Simulation summary

r2SCAN+rVV10 run on tetragonal Al1 Ga1 Sb2 [P-4m2], Mo replacing Ga (Mo_Ga), alloy with an ordered atomic arrangement (remark: the spin is unsure) finished: number of unpaired electrons in the +1 charge state = 2, on-site magnetic moment of Mo in the +1 charge state, integrated over the PAW sphere = 1.91 μ_B